First-principles data

formula; space group; system; functional; remark; result; measured
triclinic Ge8Se7S; P-1; temperature: 600, bands: hse06, doping: 19; Boltzmann transport at a constant relaxation time (r2SCAN's bands fitted to HSE06's, with spin-orbit coupling); -; "Seebeck coefficient with 10¹⁹ electrons per cm³ at 600 K from the bands alone -432 μV/K; conductivity mass with 10¹⁹ electrons per cm³ at 600 K 0.35 mₑ; complexity factor with 10¹⁹ electrons per cm³ at 600 K 8.2; peak power factor with electrons at 600 K for 10 fs 49.9 μW/(cm K²); peak power factor with electrons at 600 K for 10 fs along the best axis 72.3 μW/(cm K²); ratio of the best axis's peak power factor with electrons at 600 K to the worst axis's at that doping 2.3"; -
Sn2Te5; C2/m; -; r²SCAN; with spin-orbit coupling; energy above competing phases 63 meV/atom; -
orthorhombic LiInSe2; Pna21; -; r²SCAN; -; computed Kane energy of the transition across the least direct gap 2.56 eV; -
tetragonal CuCd2AlTe4; I-42m; -; phonons at Γ and the response to a field (r2SCAN+rVV10); -; "static permittivity, as AMSET was given it 10.5; polar phonon's effective energy 21 meV"; -
perovskite ScCrO3; -; -; Boltzmann equation in r2SCAN; without scattering by spins; "ratio of the lattice thermal conductivity in r2SCAN at 300 K in the best direction to that in the worst 1.33; lattice thermal conductivity in r2SCAN at 300 K in the worst direction 5.38 W/(m K); mean lattice thermal conductivity at 300 K by the Boltzmann equation in r2SCAN 6.20 W/(m K)"; -
rhombohedral Sr3Sc4O9; R3; -; r2SCAN0; -; computed band gap 6.10 eV; -
Ho2RuZn3; R-3m; -; isotropic Eliashberg theory in r2SCAN; -; superconducting temperature by isotropic Eliashberg theory in r2SCAN 0.5 K; -
tetragonal Co5SiB2; I4/mcm; -; PBEsol; the magnetic order is undecided; magnetic moment 0.00 μB per atom; -
α-Zn3V2O8; -; -; r2SCAN+rVV10; -; formation energy -2.19 eV per atom; -
Ga2O3; C2/m; temperature: 300; Boltzmann equation in PET-MAD, on a structure that the potential relaxed and DFT didn't; -; "mean lattice thermal conductivity at 300 K by the Boltzmann equation in a learned potential 16.89 W/(m K); lattice thermal conductivity in its best direction at 300 K by the Boltzmann equation in a learned potential 21.08 W/(m K); lattice thermal conductivity in its worst direction at 300 K by the Boltzmann equation in a learned potential 12.31 W/(m K); ratio of the best direction's lattice thermal conductivity to the worst's at 300 K by the Boltzmann equation in a learned potential 1.71; mean lattice thermal conductivity with one isotope of each element at 300 K by the Boltzmann equation in a learned potential 17.06 W/(m K); mean width of the phonons, as a share of their frequency, at 300 K by the Boltzmann equation in a learned potential 1.38 %"; Ga2O3 (β, C2/m): thermal conductivity = 21 W/(m K)
orthorhombic Ni2Rh; Immm; -; phonons alone in PBEsol, with the spins held in order, at 300 K; -; "phonon-limited mean free path of electrons at 300 K 20.8 nm; phonon-limited resistivity at 300 K 6.10 μΩ cm"; -
stannite Cu2ZnSiTe4; -; -; HSE06; -; "computed least direct gap 1.11 eV; computed band gap with spin-orbit coupling 0.80 eV"; band gap = 1.47 eV (tetragonal), band gap = 1.47 eV (stannite, 300 K, direct)
cubic Zr6Cu7Zn16; Fm-3m; -; r2SCAN, from the optical spectrum; -; plasma energy of the free electrons 2.46 eV; -
tetragonal TcZnSn4 (100) surface; I4/mcm; -; r²SCAN; -; work function 4.46 eV; -
HfTi5C5; C2/m; -; r²SCAN; -; "plasma energy in r2SCAN 3.09 eV; resistivity at 300 K of a square wire 8 nm wide in r2SCAN 39.1 μΩ cm; phonon-limited resistivity at 77 K by Ziman's formula in r2SCAN 1.44 μΩ cm; Drude lifetime of the electrons at 300 K in r2SCAN 16.3 fs; rise of the phonon-limited resistivity with temperature at 300 K in r2SCAN 0.506 % per K; ratio of the highest to the lowest resistivity by direction 1.73"; -
hexagonal AgZn3; P-6m2; -; r²SCAN; -; "shear modulus 38 GPa; Young's modulus 100 GPa"; -
Cu3VTe3Se; R3m; -; HSE06; -; magnetic moment 0.00 μB per atom; -
hexagonal LaMgCu2; P63/mmc; -; Meep, on r2SCAN; -; "wire-grid extinction ratio at 193 nm 10.2 dB; wire-grid transmittance at 193 nm 25 %"; -
orthorhombic MgCd2Se3; Cmc21; temperature: 600, bands: hse06, carriers: electrons, doping: 19; derived from AMSET without the carriers' screening of phonons (r2SCAN's bands fitted to HSE06's, with spin-orbit coupling), and from the phonons' Boltzmann equation (r2SCAN+rVV10); -; peak figure of merit with electrons at 600 K for the lattice scaled from 300 K 0.117; -
monoclinic CaMg2Ga2N4; Cm; -; HSE06; -; "lattice thermal conductivity along a at 300 K by the Boltzmann equation in HSE06 7.48 W/(m K); lattice thermal conductivity along b at 300 K by the Boltzmann equation in HSE06 14.31 W/(m K); lattice thermal conductivity along c at 300 K by the Boltzmann equation in HSE06 8.20 W/(m K); free path beyond which half of the heat is carried at 300 K by the Boltzmann equation in HSE06 47.5 nm; mean lattice thermal conductivity with one isotope of each element at 300 K by the Boltzmann equation in HSE06 10.45 W/(m K); share of the heat-carrying phonons' scattering that is by four-phonon collisions at 300 K by the Boltzmann equation in HSE06 5.4 %"; -
tetragonal CrTaO4; I41md; -; r²SCAN; -; magnetic moment 0.00 μB per atom; -
triclinic CrVMoO7; P-1; -; Boltzmann equation in r2SCAN+U; -; "share of the lattice thermal conductivity that is tunnelling between modes at 300 K by the Boltzmann equation in r2SCAN+U 19.08 %; mean width of the phonons, as a share of their frequency, at 300 K by the Boltzmann equation in r2SCAN+U 2.94 %"; -
monoclinic Ag2HgSiSe2S2; C2; -; HSE06, on the structure from r2SCAN, of the electrons alone, at long wavelengths; -; "birefringence in HSE06 0.096; refractive index in HSE06 2.600"; -
tetragonal CaNi4Sb2; I4/mcm; -; r²SCAN; -; bulk modulus 125 GPa; -
BeCdSn2P4; I-4; -; r2SCANh; -; formation energy -0.22 eV per atom; -
hexagonal CaBeP; P63/mmc; -; r²SCAN; -; "spin polarisation of the current, negative for the minority spin 0.00 %; lowest plasma frequency of any direction 3.97 eV; highest plasma frequency of any direction 4.36 eV; resistivity times mean free path 15.7 10⁻¹⁶ Ω m²; resistivity times mean free path, along the best axis 14.5 10⁻¹⁶ Ω m²; resistivity times mean free path, along the worst axis 18.7 10⁻¹⁶ Ω m²"; -
tetragonal Hf3SiO8; I-42m; -; r²SCAN; -; "highest vibration at Γ, without the longitudinal shift 856 cm⁻¹; strongest Raman line between 120 and 400 cm⁻¹ 364 cm⁻¹; scattering efficiency of the strongest Raman line between 120 and 400 cm⁻¹ 58.1 10⁻⁹ per cm and steradian; share of the strongest Raman line between 120 and 400 cm⁻¹ in the spectrum's area 22 %; scattering efficiency of all the Raman lines between 120 and 400 cm⁻¹, longitudinal ones aside 84.1 10⁻⁹ per cm and steradian"; -
hexagonal Tl3PO4; P63; -; HSE06; -; computed band gap 3.24 eV; -
rhombohedral Ni3InSnSe2; R-3m; -; r2SCAN+rVV10; -; redness a* less yellowness b* 1.1; -
monoclinic AgTeO3; P21/m; -; DD-r2SCANH with spin-orbit coupling; -; excess of the least direct gap over the band gap by DD-r2SCANH 0.19 eV; -
tetragonal AgZn2BO4; I-42m; -; Boltzmann equation in r2SCAN; -; "share of the lattice thermal conductivity that is tunnelling between modes at 300 K by the Boltzmann equation in r2SCAN 3.16 %; ratio of the best direction's lattice thermal conductivity to the worst's at 300 K by the Boltzmann equation in r2SCAN 1.37; lattice thermal conductivity in its worst direction at 300 K by the Boltzmann equation in r2SCAN 5.29 W/(m K); mean width of the phonons, as a share of their frequency, at 300 K by the Boltzmann equation in r2SCAN 2.00 %; mean lattice thermal conductivity at 300 K by the Boltzmann equation in r2SCAN 6.59 W/(m K)"; -
orthorhombic Y6Ir5; Immm; -; r2SCAN+rVV10; -; bulk modulus 121 GPa; -